Calculated properties

the gas-phase electron-impact dissociative ionization e + RuF2(NH2) → RuF(NH2)⁺ + F + 2e was studied in r2SCAN-D4//ωB97X-D3(BJ) (remark: not checked against measurements; a ground state's spin is unsure), where its thermodynamic energy threshold E_thr at 0 K equals 12.58 eV.
the gas-phase dissociative ionization e⁻ + c-C5HF7 → C5F7⁺ (SMILES FC1=[C]C(F)(F)C(F)(F)C1(F)F) (rearranged) + H + 2 e⁻ (parent molecule: 1,3,3,4,4,5,5-heptafluorocyclopentene) was studied in PBE0-D3(BJ)//ωB97X-D3(BJ), where its thermodynamic energy threshold E_thr at 0 K equals 12.79 eV.
the TaO2 + H⁻ channel of DEA to gaseous TaO2H was studied in PBE0-D3(BJ)//ωB97X-D3(BJ) (remark: not checked against measurements), where its thermodynamic energy threshold E_thr at 0 K equals 2.31 eV.
the gas-phase electron-impact dissociative ionization CHF2CF2 + e⁻ → H⁺ + C2F4 + 2e⁻ (parent molecule: 1,1,2,2-tetrafluoroethyl radical) was studied in CCSD(T)//ωB97X-D3(BJ) (remark: not checked against measurements), where its thermodynamic energy threshold E_thr at 0 K equals 15.71 eV.
Within CCSD(T)//ωB97X-D3(BJ), dissociative attachment (e + Sb(NH2) → NH2⁻ + Sb, gas phase) (remark: not checked against measurements; a ground state's spin is unsure) is found to have a thermodynamic energy threshold E_thr at 0 K of 1.53 eV.
Within r2SCAN-D4//ωB97X-D3(BJ), the gas-phase ion-pair formation e⁻ + HNEt2 → NEt2⁺ (rearranged) + H⁻ + e⁻ (parent molecule: diethylamine) (remark: not checked against measurements) is found to have a thermodynamic energy threshold E_thr at 0 K of 8.28 eV.
Within ωB97M-V//ωB97X-D3(BJ), the gas-phase dissociative ionization e⁻ + BMe3(NCMe) → BMe3 + MeCN⁺ + 2 e⁻ (NCMe: acetonitrile) (remark: not checked against measurements) is found to have a thermodynamic energy threshold E_thr at 0 K of 11.96 eV.
Within B2GP-PLYP-D3(BJ)//ωB97X-D3(BJ), dissociative attachment (e + Se(OH) → OH⁻ + Se, gas phase) (remark: not checked against measurements) is found to have a thermodynamic energy threshold E_thr at 0 K of 1.02 eV.
Within B2GP-PLYP-D3(BJ)//ωB97X-D3(BJ), the gas-phase ion-pair formation e⁻ + ZnFBr → ZnF⁺ + Br⁻ + e⁻ (remark: not checked against measurements) is found to have a thermodynamic energy threshold E_thr at 0 K of 9.99 eV.
the fragmentation of gaseous RhO(OH) into RhO and OH⁻ upon electron capture was studied in r2SCAN-D4//ωB97X-D3(BJ) (remark: not checked against measurements), where its thermodynamic energy threshold E_thr at 0 K equals 1.67 eV.
the gas-phase dissociative electron attachment e⁻ + SiF2(OH)2 → SiF2(OH) + OH⁻ was studied in ωB97M-V//ωB97X-D3(BJ) (remark: not checked against measurements), where its thermodynamic energy threshold E_thr at 0 K equals 4.24 eV.
Within CCSD(T)//ωB97X-D3(BJ), the CF2CO + F⁻ channel of DEA to gaseous CF3CO (parent molecule: trifluoroacetyl radical) (remark: not checked against measurements) is found to have a thermodynamic energy threshold E_thr at 0 K of 0.51 eV.
Within CCSD(T)//ωB97X-D3(BJ), the PtBr2 + Br⁻ channel of DEA to gaseous PtBr3 (remark: not checked against measurements) is found to have a thermodynamic energy threshold E_thr at 0 K of -1.74 eV.
Within ωB97M-V//ωB97X-D3(BJ), the gas-phase electron-impact dissociative ionization e + YCl3(AsH3) → YCl2(AsH3)⁺ + Cl + 2e (remark: not checked against measurements) is found to have a thermodynamic energy threshold E_thr at 0 K of 11.33 eV.
Within CCSD(T)//ωB97X-D3(BJ), the gas-phase dissociative ionization e⁻ + SiMe3Cl → SiMe3 + Cl⁺ + 2 e⁻ (remark: not checked against measurements) is found to have a thermodynamic energy threshold E_thr at 0 K of 17.94 eV.
Within ωB97M-V//ωB97X-D3(BJ), the gas-phase dissociative ionization e⁻ + PhPO3H2 → C6H6O3P (SMILES [O]P(=O)(O)c1ccccc1) + H⁺ + 2 e⁻ (parent molecule: phenylphosphonic acid) (remark: not checked against measurements) is found to have a thermodynamic energy threshold E_thr at 0 K of 18.31 eV.